Cs2Rb3KCl6 (cesium rubidium potassium chloride) (C2/m, No. 12) was studied in r2SCAN+rVV10, where its electron effective mass equals 0.43 m₀.